Within DFT-HSE06, a complex of a substitutional tellurium impurity and a substitutional germanium impurity in diamond cubic Si (charge +1, spin 1/2, about C3v symmetry, nucleus: Si with 4 Si at 2.36 Å, 4.47 Å from the atom with the most spin, mean of 3 alike) (remark: probably depends on the cell's size; sensitive to the k-mesh; the isotropic part lacks core polarization) is found to have an isotropic hyperfine constant a(²⁹Si) of -15.2 MHz and a ²⁹Si anisotropic hyperfine parameter b (with A∥ = a + 2b) of 0.10 MHz.
a single Ni adatom on Cu(110) under 1.5% of biaxial compression was studied in r2SCAN+rVV10 (remark: not checked against measurements), where its surface migration energy by the hopping mechanism, second easiest direction equals 1.435 eV and its exchange diffusion barrier with a surface atom equals 0.286 eV.
Within r2SCAN+rVV10, the reaction O-H* + In(acac)3 → O-In(acac)2* + Hacac (first ligand exchange) on hydroxylated α-Al₂O₃(0001) slab carrying 15.3 bridging OH groups per square nanometre (1.37 nm² supercell) (remark: crowded by its periodic images; so low a frequency is only rough) is found to have a saddle-point imaginary-mode frequency (lower bound) of 99 cm⁻¹.
Within r2SCAN on HSE06 geometries, Al on Si's site next to B on Si's site in 4H-SiC (space group P63mc) (4H polytype, charge -1, spin 1/2, on the hexagonal site of Si and the quasi-cubic site of Si, about Cs symmetry, nucleus: C with 4 Si at 1.88 to 1.90 Å, 2.94 Å from the atom with the most spin, mean of 2 alike) (remark: in a test radical the isotropic part was over 25% off the all-electron value) is found to have an A_iso(¹³C) of 18.0 MHz and a ¹³C anisotropic hyperfine parameter b (A∥ = a + 2b) of 5.46 MHz.
Within RPBE on rev-vdW-DF2 geometries, single Sr atom on freestanding 1H-NbS₂ monolayer with an S divacancy formed by removing the top and bottom S atoms of one column (remark: not checked against measurements; a trap on the path costs more to leave) is found to have a permeation barrier across the sheet, referenced to the landing site of 3.53 eV.
The ligand transfer O* + SO2Cl2 → O-SO2Cl* + Cl*, which hands Cl to a top Y atom (originally bonded to 5 O) on clean Y₂O₃(111) surface of the bixbyite phase (1.94 nm² surface cell) was studied in HSE06-D3(BJ)//r2SCAN+rVV10 (remark: not checked against measurements; a barrierless path may exist; a higher saddle may lie on the way; the saddle covers only a later part of the step), where its E(TS) − E(adsorbed state) equals 0.34 eV, its E_TS − E_separated reactants equals -0.94 eV and its overall activation energy, taken as the largest climb from any state to a later one equals 0.34 eV.
Zn_W substitutional defect in amorphous W₆₄B₂₀N₁₆ (averaged over the different sites) was studied in PBEsol on r2SCAN geometries (remark: not checked against measurements; a learned potential made the glass; only 1 site gave a value; sites were chosen for an easy hop of the host's atom), where its binding energy to a neighboring W vacancy (positive = attractive) equals 0.40 eV, its migration barrier into a neighboring W vacancy equals 0.14 eV and its activation energy of the vacancy hop relative to that of W itself (difference in barriers minus vacancy binding) equals -0.96 eV.
P on Si's site with added H near the interface of pseudomorphic Si0.5Ge0.5 on Si(001) (3.4 Å into the Si from interface 1) was studied in DFT-HSE06 (remark: one site in one model; one charge is only metastable; the passivant doesn't stay bonded at the defect; this method missed its lab check), where its trap energy E_T − E_V for the +2/+1 transition, with respect to the Si₀.₅Ge₀.₅ valence band equals -0.05 eV.
the sublimation 1/2 In2(NHtBu)2(NMe2)4(s) → InC8H22N3(g) (P21/c molecular solid, 2 f.u. in each primitive cell, hypothetical packing borrowed from the analogous aluminum compound) was studied in rev-vdW-DF2 (remark: this method missed its lab check on differences between like compounds; the real compound may be bridged, and far less volatile; this functional's sublimation energies depend on the pseudopotentials), where its static-lattice sublimation energy equals 173.7 kJ mol⁻¹ and its ΔH_sub(298 K) estimated as ΔE_static − 2RT equals 168.7 kJ mol⁻¹.
Random substitution of aluminum by titanium in Al1 Ir1 (space group Pm3̄m, cubic) (6.1 defects per 100 lattice sites, i.e. 12% of the Al sublattice) was studied in LDA on PBEsol geometries (remark: a cell changed shape, which a film might not allow), where its g(E_F), electronic density of states per atom at the Fermi level equals 0.29 states/(eV atom).
Within ωB97M-V/SMD//B3LYP-D4, HF₂⁻-mediated Si–Ge bond scission in the SiGe model cluster Si(GeH₃)(OH)₂-GeH₃ in water (associative attack at 1 molar etchant, with 4 more water molecules included explicitly) (remark: this method missed its lab check; the change with temperature is unreliable; ωB97M-V's barriers for Ge and SiGe are far above those from measured etch rates) is found to have an activation free energy at 80 °C (largest rise from the reactants or any earlier minimum) of 54.4 kJ mol⁻¹ and a log10 of the Eyring rate constant per bond (s⁻¹) at 80 °C and 1 M etchant of 4.8.
Within DFT-PBEsol, Ta-site Re at an edge dislocation with b ∥ ⟨100⟩ in Ta (space group Im3̄m, cubic) (⟨100⟩(011) slip system, dislocation line along ⟨011⟩, one defect every 9.3 Å along the dislocation) (remark: the same calculation in r2SCAN missed its lab check) is found to have an E_b to the dislocation, positive if attractive of 0.32 eV.